Calculated properties

With SevenNet-l3i5 (machine-learned potential), we obtain for an Au$_{\mathrm{Pd}}$ center (site 2 of 3) in Ba$_{2}$Pd$_{4}$ZnAs$_{3}$ (#115) (1 in 16) a substitutional energy of 0.6 eV.
With DFT (LDA), we obtain for a V$_{\mathrm{F}}$[0] center in a sheet of Ti$_{2}$CF$_{2}$ (45-atom cell, from the pure elements) (remark: doubtful: it includes the strain energy of another functional's geometry) an E$_{form}$ of 5.8 eV.
With SOGGA, we obtain for Cu$_{2}$FeGe$_{3}$ (#65) a net spin moment of 0.1 μ_B/atom.
With DFT-PBEsol, we obtain for Fe9Al8In4 (P1) a net spin moment of 0.7 μ_B/atom.
Calculations on Li$_{4}$H$_{16}$As$_{3}$PC$_{4}$O$_{12}$ (#1) with HSE06+D3 yield a crystallographic density D$_{x}$ of 2.191 g/cm³, an average nearest-neighbour interatomic distance of 1.308 angstrom, a lattice parameter along the a axis of 4.615 angstrom, a b of 9.419 angstrom, a length of lattice vector c of 9.476 angstrom and an average bond length from P to its 4 closest atoms of 1.596 angstrom.
Calculations on Ge substituting for Ga (site 1 of 2) in Ga2Al4P3As3 (P3m1) (1 in 8) with DFT-r2SCAN (remark: doubtful: the moment doesn't fit the electron count, so bands are partly filled on this k-mesh) yield a total spin moment m$_{s}$ of the cell of 0.556 μB and a maximum site-projected spin moment of 0.084 μB.
With DFT-PBEsol, we obtain for Ti4Co (I4/m) a density of states N(E) averaged over approximately E$_{F}$ ± 0.4 eV of 1.307 states/eV per atom.
Calculations on an Al$_{\mathrm{In}}$ center in Y$_{6}$FeIn$_{2}$ (#189) (1 in 6) with PBEsol+DMFT yield a largest lasting magnetic moment of any d shell in the paramagnetic regime of 0.546 μB and an instantaneous d-shell moment (maximum over sites) of 1.953 μB.
With DFT-r2SCAN, we obtain for a (11$\bar{2}$0)-oriented SrNiCu$_{2}$ surface (#160) (10.3 Å film) a calculated energy band gap of 0.0 eV.
With r2SCAN+SOC, we obtain for Hf$_{6}$Sb$_{2}$As (#189) a density of states N(E) averaged over approximately E$_{F}$ ± 0.2 eV of 0.768 states/eV per atom.
Calculations on AlInCu (#46) with DFT-r2SCAN yield a volume per atom of 17 Å³/atom.
With DFT-HSE06, we obtain for a (100)-oriented Co$_{2}$PdNi surface (#119) (5.4 Å film) (remark: doubtful: the cells may be in different spin or electronic states, so their differences needn't come from the stated change) a work function of 4.4 eV.